We ran DFT-r2SCAN on Zr2Sc3N4(10-1) surface [No. 12] and found that its surface energy is 1.93 J/m².

When Al3YO6(22-1) surface [No. 15] is calculated with DFT-r2SCAN, the surface energy is 1.29 J/m².

We ran DFT-r2SCAN on AlNi4Si3(10-11) surface [No. 146] (spin polarization neglected) and found that its surface energy is 1.28 J/m².

We ran DFT-r2SCAN on the (118) surface of ScPt2 [I41/amd] and found that its surface energy is 1.87 J/m².

We ran DFT-r2SCAN on the (110) surface of Ag2MnGeS4 [I-4] and found that its surface energy is 0.63 J/m².

When PbTlLiO4(001) surface [No. 74] is calculated with DFT-r2SCAN, the surface energy is 0.74 J/m².

When the (111) surface of Li2(OH)I [Pnma] is calculated with r2SCAN+rVV10, the surface energy is 0.32 J/m².

We ran r2SCAN+U+rVV10 on MnTlCsCl4(10-1) surface [No. 11] and found that its surface energy is 0.17 J/m².

When TbK3F6(010) surface [No. 14] is calculated with DFT-r2SCAN, the surface energy is 0.36 J/m².

We ran DFT-r2SCAN on hafnium indium carbide MAX phase(10-11) surface [No. 194] and found that its surface energy is 2.08 J/m².

We ran r2SCAN+U on CuKO(001) surface [No. 139] and found that its surface energy is 0.35 J/m².

We ran r2SCAN+U on the (01-1) surface of CuV2O6 [P-1] and found that its surface energy is 0.52 J/m².

When In3CuSe5(101) surface [No. 1] is calculated with r2SCAN+rVV10, the surface energy is 0.51 J/m².

We ran r2SCAN+rVV10 on Bi2SrLi2(111) surface [No. 129] and found that its surface energy is 0.65 J/m².

When GaPd2(112) surface [No. 62] is calculated with DFT-r2SCAN, the surface energy is 1.51 J/m².

When BiAlB2O6(10-14) surface [No. 148] is calculated with DFT-r2SCAN, the surface energy is 0.63 J/m².